Computed values

[RPBE//rev-vdW-DF2] HMe-amd adsorbed on Al-terminated Ni2Al3(10-11), HMe-amd: N,N'-dimethylacetamidine (remark: the same calculation in rev-vdW-DF2 missed its lab check on binding energies): adsorption free energy in the harmonic approximation at 200 °C and 10 Pa = 0.31 eV, adsorption free energy in the harmonic approximation at 300 °C and 10 Pa = 0.64 eV, adsorption free energy in the harmonic approximation at 400 °C and 10 Pa = 0.96 eV